Simulation summary

Cu occupying Ru sites at the coincidence-lattice interface of RuAl(110) against Ta-terminated TaN(0001) (WC structure), areal solute density 1/1.51 nm⁻², commensurate 6:10 surface cells, θ = 24.7°, ε(TaN) = 1.6%, -0.5% by RPBE (remark: the same calculation in r2SCAN missed its lab check; an idealized interface, with no sites tried inside the TaN; the conductor would break within itself first) => Rice-Wang strengthening energy per solute atom (positive = strengthening, negative = embrittling), solute remaining on the RuAl surface -0.61 eV
clean Si(001)-2×1 with +1.5% in-plane biaxial strain, reaction As (adatom) + Si (top layer) → As (top layer) + Si (adatom) (an adatom's exchange into the top layer), 2.44 nm² slab cell by RPBE//r2SCAN+rVV10 (remark: not checked against measurements; a bare dimer is flat rather than buckled in some state; a structure isn't fully relaxed; on this stretched face a flat dimer may be lower; the path was followed in a higher electronic state) => barrier of the reverse reaction, largest rise from a local minimum to a saddle point 1.58 eV
alpha-Al2O3 (R-3c), v_{O}–Ga_{Al} pair, charge +1, spin 1/2, about C1 symmetry, nucleus: O with 4 Al at 1.88 to 1.96 Å, 3.13 Å from the atom with the most spin by r2SCAN on HSE06 geometries (remark: this charge is never the stable one) => e²qQ/h for ¹⁷O 2.63 MHz, integrated spin magnetization in the atom's Voronoi volume 0.035 electrons
gas-phase dissociative ionization e⁻ + ZnEt2(OH2) → ZnEt2⁺ + H2O + 2 e⁻ by CCSD(T)//ωB97X-D3(BJ) (remark: not checked against measurements) => thermochemical onset at 0 K 8.46 eV
hexagonal La2O3 (P-3m1), Cu_{La} defect, charge +2, spin 1, about C1 symmetry, nucleus: Cu with 4 O at 1.84 to 1.88 Å and 2 La at 3.21 to 3.22 Å, part of the defect, 3.66 Å from the atom with the most spin by DD-PBE0 on HSE06 geometries (remark: transition-metal guests' couplings missed their lab check; a lower, rearranged state exists) => A_iso(⁶³Cu) -0.53 MHz, ⁶³Cu anisotropic hyperfine constant b (A∥ = a + 2b) 0.76 MHz
sphalerite ZnTe, C_{Zn} defect by G₀W₀@r2SCAN + r2SCAN+rVV10 relaxation energies (remark: spin-orbit coupling matters here, and is left out; a charge may not be stable; not converged with the cell's size; not checked against measurements) => charge-state transition level (+2/+1) referenced to the VBM 0.34 eV
wurtzite Zn0.67Mg0.33O doped with 4.17% Be on the cation sites, stress-free, Zn30Mg16Be2O48 SQS supercell, one configuration by DFT-r2SCAN (remark: not checked against measurements) => ε_11^S (static, ⊥ c) 7.39, static dielectric constant along c at fixed strain 8.33
gaseous Ti(N(CH3)2)2(CH3O)Cp by ωB97X-D3(BJ) => electric dipole magnitude 0.76 D
amorphous GaZnO_x (Ga/Zn = 5/1), O atom (bonded to 3 Ga; 2.31 Å from the defect) at an O vacancy holding two H (charge 0; as two H on metals; the missing O was bonded to 3 Ga; nearest metals Ga at 1.9 Å, Ga at 2.1 Å, Ga at 2.6 Å, Ga at 3.0 Å and Ga at 3.4 Å) by DFT-r2SCAN (remark: not checked against measurements; a learned potential made the glass; with the core hole its sign may differ) => initial-state contribution to the O 1s binding energy shift from the average over O atoms in the defect-free film 0.06 eV, O 1s binding energy shift in the initial-state approximation, relative to the same atom without the defect 0.27 eV
InGaZnO4 (amorphous, low density, 5.24 g/cm³), O atom (neighbours Ga at 1.89 Å (which has 5 O), In at 2.16 Å (5 O), In at 2.26 Å (5 O), In at 2.26 Å (6 O)), pristine structure from quench run 6, 1 eV line broadening, absolute energy scale set by the measured peak of ZnO by r2SCAN with half a core hole (remark: not checked against measurements; a learned potential made the glass) => O K-edge XANES peak height (absolute cross section, peak 1 of 2) 0.95 Mb, σ_peak (O K-edge, 2nd of 2 peaks) 1.17 Mb
ScF3(100) at its fivefold site, ligand transfer F* + SiCl(CH3)3 → Cl* + SiF(CH3)3, which hands Cl to a top Sc atom (originally bonded to 5 F), lateral cell area of 1.62 nm² by r2SCAN+rVV10 => bond distance of the new Cl–Sc bond in the final state 2.66 Å
monoclinic ZrO2 (P2_1/c), Ni_{Zr} defect, charge -2, spin 1, about C1 symmetry, nucleus: O with 3 Zr at 2.10 to 2.22 Å and 1 Ni at 2.27 Å, 2.27 Å from the atom with the most spin by r2SCAN on HSE06 geometries (remark: in a test radical the isotropic part was over 25% off the all-electron value) => ¹⁷O A_iso -12.2 MHz, A_dip(¹⁷O) (A∥ = A_iso + 2A_dip) -3.33 MHz